Calculated properties

compound & symmetry & functional & calculated least direct gap [eV] \\
\hline
monoclinic SrPbTiSnS6 & P21/m & HSE06 hybrid DFT & 1.33 \\